Hf0.5Zr0.5O2 (orthorhombic, (100) orientation) on SiO2 (amorphous), O atom (bonded to 1 Si at 1.59 Å and 1 Hf at 2.03 Å with an angle of 100°; 4.5 Å from the defect's centre; 0.8 Å into the amorphous SiO2 from the interface) at an O vacancy (charge 0; 0.4 Å into the orthorhombic Hf0.5Zr0.5O2 from the interface) in a stack by HSE06 ΔSCF (remark: atoms' shifts narrowly missed their lab check; one small model of the interface; the alloy is an ordered stand-in; includes this model's interface dipole) -> core-level O 1s binding-energy shift (relative to the mean line inside the orthorhombic Hf0.5Zr0.5O2 without the defect) -0.35 eV
amorphous oxide with a metal composition of In:Ga:Zn = 3:1:1, O atom (of a hydroxyl; neighbours In at 2.23 Å (which has 6 O), In at 2.24 Å (6 O), Zn at 2.34 Å (6 O); H at 0.974 Å; 0.97 Å from the defect) at interstitial H (charge +1; as a hydroxyl; nearest metals In at 2.4 Å, Zn at 2.5 Å, Zn at 2.6 Å, In at 2.6 Å and In at 2.6 Å) by r2SCAN ΔSCF (remark: a learned potential made the glass; without the cell's charged background, about 0.2 eV higher per unit of positive charge) -> core-level O 1s binding-energy shift (relative to its element's mean in the defect-free film) 1.09 eV
gallium zinc oxide (amorphous, 1 Ga per 5 Zn), O atom (of a hydroxyl; neighbours Ga at 1.93 Å (which has 4 O), Zn at 2.07 Å (4 O), Zn at 2.31 Å (5 O); H at 0.969 Å; 0.97 Å from the defect) at interstitial H (charge +1; as a hydroxyl; nearest metals Ga at 2.5 Å, Zn at 2.6 Å, Zn at 2.9 Å, Zn at 2.9 Å and Zn at 3.0 Å) by HSE06 ΔSCF on r2SCAN geometries (remark: a learned potential made the glass; without the cell's charged background, about 0.2 eV higher per unit of positive charge) -> core-level O 1s binding-energy shift (relative to its element's mean in the defect-free film) 2.30 eV
baddeleyite-type hafnium dioxide, oxygen vacancy paired with hafnium-site tin, charge -2, on the O site with 3 Hf at 2.04 to 2.14 Å, atom: O with 2 Hf at 1.98 to 2.08 Å and 1 Sn at 2.16 Å, 2.2 Å from the defect by PBEsol ΔSCF on r2SCAN geometries (remark: such values missed their lab check) -> core-level O 1s binding-energy shift (relative to the same site in the perfect crystal) -0.86 eV, core-level O 1s binding-energy shift (relative to the mean over O's sites in the perfect crystal) -1.10 eV
amorphous ZrO2 on amorphous Al2O3, O atom (bonded to 1 H at 0.97 Å and 3 Zr at 2.18 to 2.31 Å; bonded to the added H; 4.0 Å into the amorphous ZrO2 from the interface) at interstitial H (charge +1; 4.1 Å into the amorphous ZrO2 from the interface) in a stack by PBEsol ΔSCF on HSE06 geometries (remark: atoms' shifts narrowly missed their lab check; one small model of the interface) -> core-level O 1s binding-energy shift (relative to the mean line inside the amorphous ZrO2 without the defect) 1.92 eV, initial-state part of the O 1s shift (relative to the mean line inside the amorphous ZrO2 without the defect) 1.05 eV, final-state (screening) part of the O 1s shift (relative to the mean line inside the amorphous ZrO2 without the defect) 0.87 eV
gallium zinc oxide (amorphous, 5 Ga per 1 Zn), O atom (neighbours Ga at 1.85 Å (which has 5 O), Ga at 1.87 Å (4 O), Ga at 2.02 Å (5 O); 1.45 Å from the defect) at an O vacancy (charge +2; the missing O was bonded to 3 Ga; nearest metals Ga at 1.8 Å, Ga at 2.0 Å, Ga at 2.4 Å, Ga at 3.2 Å and Ga at 3.2 Å) by HSE06 ΔSCF on r2SCAN geometries (remark: not checked against measurements; a learned potential made the glass; without the cell's charged background, about 0.2 eV higher per unit of positive charge) -> core-level O 1s binding-energy shift (relative to its element's mean in the defect-free film) 0.22 eV
h-BN (P63/mmc), O on N's site next to Si on B's site, at the measured lattice, charge 0, atom: O with 2 B at 1.44 Å and 1 Si at 1.91 Å, part of the defect by r2SCAN ΔSCF (remark: such values missed their lab check) -> core-level O 1s binding-energy shift (relative to O on N's site at charge +1) -2.64 eV, initial-state part of the O 1s shift (relative to O on N's site at charge +1) -2.42 eV, final-state (screening) part of the O 1s shift (relative to O on N's site at charge +1) -0.22 eV
Al2O3 on GaN(0001), O atom (bonded to 3 Al at 1.72 to 1.87 Å; 3.0 Å from the defect's centre; 2.9 Å into the amorphous Al2O3 from the interface at the Ga face (0001) of GaN) at interstitial H (charge -1; 4.2 Å into the amorphous Al2O3 from the interface at the Ga face (0001) of GaN) in a stack by HSE06 ΔSCF (remark: atoms' shifts narrowly missed their lab check; one small model of the interface; the glass has partly ordered) -> core-level O 1s binding-energy shift (relative to the same atom without the defect) -0.51 eV